Simulation summary

Q: What does PET-MAD-S 1.6 (machine-learned potential) give for K2LiAs in P63/mmc?
A: The bulk elastic modulus is 16 GPa.

Q: What does PET-MAD-S 1.6 (machine-learned potential) give for C1 N3 Ti4 in Pm-3m (at 7.5 GPa)?
A: The bulk elastic modulus is 272 GPa.

Task: estimate the PBEsol result for Ba2 O6 Pb1 Ti1 in Fm-3m.
Answer: bulk elastic modulus 148 GPa

Q: What does PET-OMat-S (machine-learned potential) give for Ni1 Ru1 Si2 in P4/mmm?
A: The bulk elastic modulus is 208 GPa.